{"compound": "Ba2Eu3Si7", "space_group": "P-62m, hexagonal", "method": "r²SCAN", "⟨V_Bader⟩(Ba) [Å^3]": 28.5, "⟨V_Bader⟩(Eu) [Å^3]": 21.7, "⟨V_Bader⟩(Si) [Å^3]": 26.1}
{"compound": "SrNiF6", "space_group": "R-3, rhombohedral", "method": "r2SCAN+U", "⟨V_Bader⟩(Sr) [Å^3]": 17.7, "⟨V_Bader⟩(Ni) [Å^3]": 6.0, "⟨V_Bader⟩(F) [Å^3]": 13.9}
{"compound": "Pb2MnReO6", "space_group": "C2/m, monoclinic", "method": "r2SCAN+U", "⟨V_Bader⟩(Pb) [Å^3]": 19.4, "⟨V_Bader⟩(Mn) [Å^3]": 9.3, "⟨V_Bader⟩(Re) [Å^3]": 9.2, "⟨V_Bader⟩(O) [Å^3]": 12.2}
{"compound": "Ba3Mn2V4O14F2", "space_group": "C2/m", "method": "r2SCAN+U", "⟨V_Bader⟩(Ba) [Å^3]": 22.9, "⟨V_Bader⟩(Mn) [Å^3]": 10.9, "⟨V_Bader⟩(V) [Å^3]": 7.4, "⟨V_Bader⟩(O) [Å^3]": 15.5, "⟨V_Bader⟩(F) [Å^3]": 13.6}
{"compound": "Zr3Au4", "space_group": "I4/mmm", "method": "r²SCAN", "⟨V_Bader⟩(Zr) [Å^3]": 15.5, "⟨V_Bader⟩(Au) [Å^3]": 22.1}
{"compound": "Mg4IrGe", "space_group": "C2/c, monoclinic", "method": "r²SCAN", "⟨V_Bader⟩(Mg) [Å^3]": 8.1, "⟨V_Bader⟩(Ir) [Å^3]": 41.5, "⟨V_Bader⟩(Ge) [Å^3]": 49.7}
{"compound": "MgPd9Zn2", "space_group": "P4/mmm, tetragonal", "method": "r²SCAN", "⟨V_Bader⟩(Mg) [Å^3]": 5.3, "⟨V_Bader⟩(Pd) [Å^3]": 16.6, "⟨V_Bader⟩(Zn) [Å^3]": 11.2}
{"compound": "type-II clathrate Na3Si17", "method": "r²SCAN", "⟨V_Bader⟩(Na) [Å^3]": 10.9, "⟨V_Bader⟩(Si) [Å^3]": 21.5}
{"compound": "ClO2", "space_group": "Pbca", "method": "r2SCAN+rVV10", "⟨V_Bader⟩(Cl) [Å^3]": 14.2, "⟨V_Bader⟩(O) [Å^3]": 15.6}
{"compound": "Na2CeO3 (sodium cerate)", "space_group": "C2/m, monoclinic", "method": "r²SCAN", "⟨V_Bader⟩(Na) [Å^3]": 8.6, "⟨V_Bader⟩(Ce) [Å^3]": 15.9, "⟨V_Bader⟩(O) [Å^3]": 17.4}
{"compound": "Ca2GeAs2", "space_group": "Cmc2_1, orthorhombic", "method": "r²SCAN", "⟨V_Bader⟩(Ca) [Å^3]": 14.6, "⟨V_Bader⟩(Ge) [Å^3]": 23.3, "⟨V_Bader⟩(As) [Å^3]": 34.6}
{"compound": "KTl2BiCl6", "space_group": "R3, rhombohedral", "method": "r2SCAN+rVV10", "⟨V_Bader⟩(K) [Å^3]": 20.5, "⟨V_Bader⟩(Tl) [Å^3]": 34.9, "⟨V_Bader⟩(Bi) [Å^3]": 20.4, "⟨V_Bader⟩(Cl) [Å^3]": 34.6}